DFT-LDA run on tetragonal In2 Mg4 N1 (110) surface (space group I41/amd), 4.6 Å thin film finished: density of states within about 0.2 eV of the Fermi level = 0.355 states/eV per atom
r2SCAN meta-GGA run on tetragonal Pd1 Rh3 (110) surface (space group P4/mmm), 3.8 Å thin film finished: density of states within about 0.2 eV of the Fermi level = 2.285 states/eV per atom
HSEsol run on trigonal Hf1 P2 Sb2 Zr3 (11-20) surface (space group P3m1), 9.5 Å thin film finished: density of states within about 0.2 eV of the Fermi level = 0.339 states/eV per atom
r2SCAN meta-GGA run on Zr2Ta3Ir (space group P63/mmc), (10-10) surface, 9.5 Å film finished: density of states within about 0.2 eV of the Fermi level = 1.090 states/eV per atom
HSE06 hybrid DFT run on monoclinic Ge1 Ni1 Ta2 (100) surface (space group P21/m), 9.6 Å thin film finished: density of states within about 0.2 eV of the Fermi level = 0.486 states/eV per atom
BEEF-vdW run on Fe2Pd3Ni (space group C2/m), (100) surface, 15.8 Å film finished: density of states within about 0.2 eV of the Fermi level = 0.815 states/eV per atom, spin polarisation near the Fermi level = -67.72 %, largest spin moment on one atom = 3.212 μB
DFT-LDA run on rhombohedral Ba2 Ir1 Ni1 Zn6 (11-20) surface (space group R-3m), 9.9 Å thin film finished: density of states within about 0.2 eV of the Fermi level = 0.452 states/eV per atom
MS0 run on NiAu, (001) film, about 14 Å thick, with Pd for the outermost Au finished: density of states within about 0.2 eV of the Fermi level = 0.538 states/eV per atom, spin polarisation near the Fermi level = -35.20 %, largest spin moment on one atom = 0.961 μB